Computed values

hydroxylated anatase TiO$_2$(001) surface (4.7 terminal OH/nm²), O atom (in CH3O3S; bonded to S) of the adsorbed product of the step OH* + MeSO3H → O3SMe* + H2O, coverage 0.78 × 10¹⁴ cm⁻²
functional: HSE06 ΔSCF on r²SCAN+rVV10 geometries
remark: its lab check passed, but had no case like this; the real surface's full reconstruction is left out; the product may have lower forms
O 1s binding energy (referenced to the vacuum level of the adsorbate-free surface, calibrated to one measured line): 537.53 eV
binding energy offset of the oxygen 1s photoemission peak from the substrate's own peak: 1.77 eV

amorphous In-Ga-Zn-O (In:Ga:Zn = 2:1:1), In atom (bonded to 6 O; 2.96 Å from the defect) at an O vacancy holding one H (charge -1; as H on metal; the missing O was bonded to 1 In, 1 Ga and 1 Zn; nearest metals Zn at 1.5 Å, Ga at 1.8 Å, In at 2.0 Å, Ga at 2.7 Å and Zn at 3.5 Å)
functional: r2SCAN
remark: such values missed their lab check, which had only other elements; a learned potential made the glass; the structure isn't a minimum in HSE06; it may ionize in a larger cell; metals trap two of the electrons, and in HSE06 such forms are almost never as stable as charge +1
¹¹⁵In C_Q: 134 MHz
electric field gradient asymmetry parameter: 0.43

wurtzite Zn0.67Mg0.33O with S on 8.33% of the anion sites, stress-free, one quasi-random Zn32Mg16O44S4 cell
functional: r²SCAN+rVV10
effective CN of O: 4.0
average first-shell bond length of O: 1.976 angstrom

gas-phase protolysis Ti(CH3)2Cp2 + CH3OH → Ti(CH3O)(CH3)2Cp + CpH
functional: ωB97X-D3(BJ)
ΔS of reaction at 1 bar and 298 K: 44.2 J/(mol K)
reaction zero-point energy change ΔE$_{ZPE}$: -11.4 kJ/mol

amorphous phase of InGaZnO$_4$, reaction Zn-O + CH3OH → Zn-OCH3 + H-O of one molecule with one Zn-O bond, at one 1.99 Å bond picked as typical, with the attacked Zn bonded to 5 O, and the leaving O to 3 Zn and 1 Ga at angles of 101°, 105° and 132° to the bond, before the molecule comes
functional: r²SCAN+rVV10
remark: a learned potential made the glass
net charge on the attacked Zn by Bader partitioning: 1.33 e
Bader charge on the leaving O atom: -1.26 e

the reactant complex of the gas-phase oxidative addition RhCl(CO) + HBr → RhHBrCl(CO), triplet
functional: ωB97M-V//ωB97X-D3(BJ)
remark: not checked against measurements
H(298 K) − ΣH(free reactants, 298 K): -45.0 kJ/mol

metal-ferroelectric-metal stack of (001)-oriented P4mm BaTiO$_3$ and Pt(001) electrodes at zero bias, thickness 17 cation planes, BaO termination, fcc Pt electrodes matched to the film, ideal abrupt single-domain, top-interface outermost cation layer fully replaced by Pb, P away from the top interface, planes counted from the top interface (the one P points away from)
functional: r²SCAN+rVV10
remark: not checked against measurements
layer-resolved out-of-plane cation–anion polar shift (cation layer 13): 0.14 angstrom
layer-resolved out-of-plane cation–anion polar shift (cation layer 14): 0.15 angstrom
layer-resolved out-of-plane cation–anion polar shift (cation layer 15): 0.15 angstrom
layer-resolved out-of-plane cation–anion polar shift (cation layer 16): 0.15 angstrom
layer-resolved out-of-plane cation–anion polar shift (cation layer 17): 0.17 angstrom

a-GaZnO (Ga:Zn = 2:1), Ga atom (with a share of the trapped electrons; neighbours O at 1.90, 1.95 and 1.95 Å; nearest metal Ga at 2.50 Å; 1.09 Å from the defect) at an O vacancy with one H 3.0 Å away (charge -1; as H on metal; the missing O was bonded to 2 Ga and 2 Zn; the metals nearest to the vacant site are Ga at 1.1 Å, Ga at 1.7 Å, Zn at 2.5 Å, Ga at 3.2 Å and Zn at 3.4 Å)
functional: r²SCAN ΔSCF
remark: not checked against measurements; a learned potential made the glass; metals trap two of the electrons; includes a lasting rearrangement of the glass; without the cell's charged background, about 0.2 eV higher per unit of positive charge
gallium 2p core-level binding energy minus its mean value in the film without defects: -0.38 eV

HfSiO4 (I41/amd), Si on Hf's site next to a vacancy of O, charge -1, spin 1/2, about C1 symmetry
functional: HSE06
total net spin on hafnium atoms: 0.02 electrons
total net spin on oxygen atoms: 0.32 electrons
total net spin on silicon atoms: 0.66 electrons

surface Al(CH$_3$)$_3$ splitting into Al(CH$_3$)$_2$ and CH$_3$, all adsorbed, on Al/Ir-terminated IrAl(110) precovered with 2.9 CH$_2$CHCH$_2$ per nm², 1.02 nm² of surface per periodic cell
functional: RPBE//rev-vdW-DF2
remark: this method puts whole depositions too far uphill; a bond is so stretched that an adsorbate may be little more than its pieces; an adsorbed state may be short-lived; it may split as it lands
ΔE$_{rxn}$ (species adsorbed separately): -0.72 eV

amorphous In-Ga-Zn oxide (In:Ga:Zn = 1:1:4), In atom (bonded to 5 O; 3.76 Å from the defect) at an O vacancy with one H 3.4 Å away (charge -1; as H on metal; the missing O was bonded to 1 Ga and 2 Zn; the metals nearest to the vacant site are Zn at 1.6 Å, Zn at 1.7 Å, Zn at 2.1 Å, Zn at 2.2 Å and Zn at 3.3 Å)
functional: HSE06 on r²SCAN geometries
remark: such values missed their lab check, which had only other elements; a learned potential made the glass; it may ionize in a larger cell; metals trap two of the electrons, and in HSE06 such forms are almost never as stable as charge +1; includes a lasting rearrangement of the glass; the sign means little, as η is near 1
¹¹⁵In C_Q: -123 MHz

Si$_3$H$_8$/Si-terminated CoSi$_2$(111) with an Co precoverage of 5.4 nm⁻², 1.12 nm² of surface per periodic cell
functional: rev-vdW-DF2
remark: a pose with a barely broken bond is lower; an adsorbed state may be short-lived; it may split as it lands
total net Bader charge summed over the adsorbate atoms: -0.06 e
adsorption-induced work function change: 0.26 eV
largest harmonic frequency of the adsorbed species: 2088 cm⁻¹